## free-standing HfO₂ slab (parent phase: tetragonal P42/nmc, orientation: (101), cation layers: 6), indexed on a 3.6 × 3.6 × 5.2 Å cell, with 2 H2O taken up on each face, doped with 1 Ti for Hf per 45 Å² cell, dopants in the outermost cation layer at the face with the lower vacuum level before doping
r²SCAN+rVV10 results
remark: not checked against measurements; includes the doped film's leaving its phase
mean effective coordination number of Ti: 4.2
mean bond length of Ti: 1.885 Å
mean Bader charge of Ti: 2.30 e
mean change in the bond vectors far from the dopants: 0.22 Å